Computed values

HfCo4Ag (space group F-43m), Pb substituting for Ag, 1 in 4 by vdW-DF-cx => density of states within about 0.4 eV of the Fermi energy 1.296 states/eV per atom, spin polarisation in the vicinity of the Fermi level -54.29 %, total spin magnetic moment of the cell 17.54 Bohr magnetons, largest on-site spin moment 1.231 Bohr magnetons
Ti₆C₂N (space group #136) by HISS => density of states within about 0.4 eV of the Fermi energy 0.395 states/eV per atom
Hf₃S₃Se₂Te (space group #156), neutral Se antisite on the Te site, 36 atoms/cell by LDA => density of states within about 0.4 eV of the Fermi energy 0.166 states/eV per atom
Zr₃FeN (space group #63), Ga substituting for Fe, site fraction 1/6 by PBEsol => density of states within about 0.4 eV of the Fermi energy 0.758 states/eV per atom
Zr4CN3 (space group P-1), neutral Zr vacancy (site 5 of 5), 32-atom cell by r²SCAN => density of states within about 0.4 eV of the Fermi energy 0.233 states/eV per atom
Au₂SeSO₈ (space group #81) by PBEsol (remark: doubtful: the average over energy may be far from the value at the Fermi level itself, and can even change the other way) => density of states within about 0.4 eV of the Fermi energy 0.442 states/eV per atom
ordered Ta₀.₆₂₅Nb₀.₃₇₅C (space group #123) by r2SCAN+SOC => density of states within about 0.4 eV of the Fermi energy 0.322 states/eV per atom
Sr₆Sb₃O₂ (space group #139) by AM05 => density of states within about 0.4 eV of the Fermi energy 0.569 states/eV per atom
Y₃Mn₂Ni₇ (space group #12), Re substituting for Mn, site fraction 1/6 by PBEsol => density of states within about 0.4 eV of the Fermi energy 0.915 states/eV per atom, spin polarisation in the vicinity of the Fermi level -10.40 %, total spin magnetic moment of the cell 15.75 Bohr magnetons, largest on-site spin moment 2.786 Bohr magnetons
Zr₂TiGaC (space group #63) by r2SCAN+D3(BJ)-ATM => density of states within about 0.4 eV of the Fermi energy 0.696 states/eV per atom, mixing energy relative to Ti₃GaC and Zr₃GaC in the Cmcm structure 48.51 meV per atom
La₂PdSi₃ (space group #69), Ca substituting for La (next to 4 Pd and 8 Si), site fraction 1/8 by r²SCAN => density of states within about 0.4 eV of the Fermi energy 0.399 states/eV per atom
MnP-type WP (space group Pnma), Cd substituting for W, 1 in 16 by optB88-vdW => density of states within about 0.4 eV of the Fermi energy 0.474 states/eV per atom
Mg₃In (space group #194) by r²SCAN => density of states within about 0.4 eV of the Fermi energy 0.397 states/eV per atom
δ-AuSn (space group #194), Fe substituting for Au, site fraction 1/16 by PBEsol => density of states within about 0.4 eV of the Fermi energy 0.394 states/eV per atom, spin polarisation in the vicinity of the Fermi level -18.70 %, total spin magnetic moment of the cell 2.133 Bohr magnetons, largest on-site spin moment 2.077 Bohr magnetons
Sr₃Zn₂Sn₂ (space group #12), Y substituting for Sr (12-fold site), site fraction 1/15 by BEEF-vdW => density of states within about 0.4 eV of the Fermi energy 0.494 states/eV per atom
Ba₄PdAg₃ (space group #25), Au substituting for Pd, site fraction 1/4 by PBEsol => density of states within about 0.4 eV of the Fermi energy 0.702 states/eV per atom
Nb₆WAl (space group #200) by HSEsol => density of states within about 0.4 eV of the Fermi energy 0.642 states/eV per atom
Ti5VC3N3 (space group Pm), P substituting for N (next to 5 Ti and 1 V), 1 in 6 by HSE06 => density of states within about 0.4 eV of the Fermi energy 0.253 states/eV per atom
Ta₄V₂C₃ (space group #156), neutral Ta interstitial, 36 atoms/cell by PBEsol => density of states within about 0.4 eV of the Fermi energy 0.490 states/eV per atom
NbIrZn (space group #189) by LDA => density of states within about 0.4 eV of the Fermi energy 0.740 states/eV per atom
ScS (space group P63/mmc), (11-20) surface, 3.6 Å film by r²SCAN => density of states within about 0.4 eV of the Fermi energy 0.601 states/eV per atom
Ti₆Ge₂Si (space group #157), neutral Si vacancy defect, 54 atoms/cell by HISS => density of states within about 0.4 eV of the Fermi energy 0.441 states/eV per atom
beta-MoB₂ (space group #166), Cl substituting for B (site 2 of 2), site fraction 1/16 by r2SCAN+SOC => density of states within about 0.4 eV of the Fermi energy 0.273 states/eV per atom
Mo₅RuAgAl (space group #25), Cd substituting for Al, site fraction 1/4 by optPBE-vdW => density of states within about 0.4 eV of the Fermi energy 0.652 states/eV per atom